Simulation summary

With HSE06 ΔSCF, we obtain for an O atom (bonded to 2 Si at 1.62 to 1.64 Å with an angle of 142°; 3.5 Å from the defect's centre; 1.4 Å into the amorphous SiO2 from the interface) at a Si dangling bond (backed by three Si, a model of the Pb1 centre) (charge +1; 1.4 Å into the Si from the interface) in a stack of SiO2 on Si(001) (model 2) (remark: atoms' shifts narrowly missed their lab check; one small model of the interface) an O 1s binding energy shift relative to the average inside the defect-free amorphous SiO₂ of 0.19 eV.
With HSE06 ΔSCF on r²SCAN geometries, we obtain for an O atom (neighbours Ga at 1.83 Å (which has 4 O), Zn at 1.95 Å (4 O), In at 2.21 Å (6 O), Zn at 2.26 Å (4 O); 2.95 Å from the defect) at an O vacancy (charge 0; the missing O was bonded to 1 In, 1 Ga and 1 Zn; nearest metals Ga at 1.6 Å, Zn at 1.8 Å, In at 2.0 Å, Zn at 3.4 Å and Ga at 3.5 Å) in amorphous In-Ga-Zn-O (In:Ga:Zn = 1:2:1) (remark: not checked against measurements; a learned potential made the glass) an O 1s core-level binding energy shift relative to the O average in the defect-free film of -0.05 eV.
Calculations on an O atom (bonded to 2 Si at 1.63 to 1.65 Å with an angle of 121°; 5.3 Å from the defect's centre; 1.9 Å into the Si from the interface) at interstitial H (charge -1; 0.7 Å into the Si from the interface) in a stack of Si4O5N2 on Si(001) with HSE06 ΔSCF (remark: atoms' shifts narrowly missed their lab check; one small model of the interface; includes this model's interface dipole) yield an O 1s binding energy shift relative to the average inside the defect-free amorphous Si₄O₅N₂ of -1.64 eV.
With r²SCAN ΔSCF on HSE06 geometries, we obtain for an O atom (bonded to 3 Hf at 2.08 to 2.13 Å; 6.5 Å into the amorphous HfO2 from the interface) in a stack of Si(001) with an overlayer of HfO₂ (remark: atoms' shifts narrowly missed their lab check; one small model of the interface) an O 1s BE shift (reference: mean peak position inside the amorphous HfO₂ film) of 0.13 eV.
Calculations on an O atom (neighbours Zn at 1.89 Å (which has 4 O), Zn at 1.98 Å (3 O), Zn at 2.05 Å (4 O), Zn at 2.27 Å (4 O); 2.54 Å from the defect) at an O vacancy holding two H (charge 0; as two H on metals; the missing O was bonded to 1 In and 3 Zn; nearest metals Zn at 1.8 Å, In at 2.1 Å, Zn at 2.1 Å, Zn at 2.6 Å and Zn at 3.5 Å) in amorphous In-Ga-Zn-O (In:Ga:Zn = 1:1:2) with HSE06 ΔSCF on r²SCAN geometries (remark: not checked against measurements; a learned potential made the glass) yield an O 1s core-level binding energy shift relative to the O average in the defect-free film of 0.14 eV.
Calculations on an O atom (neighbours Ga at 1.87 Å (which has 4 O), Ga at 2.04 Å (6 O), In at 2.08 Å (5 O)) in amorphous In-Ga-Zn oxide (In:Ga:Zn = 1:4:1) (defect-free, quenched sample 2) with HSE06 ΔSCF on r²SCAN geometries (remark: not checked against measurements; a learned potential made the glass) yield an O 1s core-level binding energy shift relative to the O average in the defect-free film of -0.19 eV.
With PBEsol ΔSCF on r²SCAN geometries, we obtain for a complex of a missing oxygen atom and hydrogen at an interstitial site (v_O–Hᵢ) in cuprite Cu₂O (charge -1, atom: O with 4 Cu at 1.82 to 1.89 Å, 2.5 Å from the defect) (remark: such values missed their lab check; less sure, as charge may have moved towards the hole) an O 1s core-electron binding energy shift (ΔCEBE) relative to the pristine lattice of -0.88 eV.
With HSE06 ΔSCF on r²SCAN geometries, we obtain for an O atom (neighbours Zn at 1.99 Å (which has 3 O), Ga at 1.99 Å (5 O), Ga at 2.05 Å (5 O), In at 2.20 Å (6 O); 2.74 Å from the defect) at an O vacancy (charge 0; the missing O was bonded to 1 Ga and 2 Zn; nearest metals Ga at 1.5 Å, Zn at 1.7 Å, Zn at 1.9 Å, Ga at 2.7 Å and Ga at 2.7 Å) in non-crystalline InGaZnO₄ formed by cooling at 270 kelvin per picosecond (remark: not checked against measurements; a learned potential made the glass; includes a lasting rearrangement of the glass) an O 1s core-level binding energy shift relative to the O average in the defect-free film of 0.46 eV.